Simulation summary

| Compound | Space group | Theory | Stiffness coefficient c44 [GPa] | Stiffness coefficient c55 [GPa] | Stiffness coefficient c66 [GPa] | Stiffness coefficient c14 [GPa] | Stiffness coefficient c15 [GPa] | Stiffness coefficient c16 [GPa] |
|---|---|---|---|---|---|---|---|---|
| C26H10F2N4S2 | P-1 | r2SCAN+rVV10 | 10.0 | 6.7 | 9.0 | -0.5 | 1.3 | -2.4 |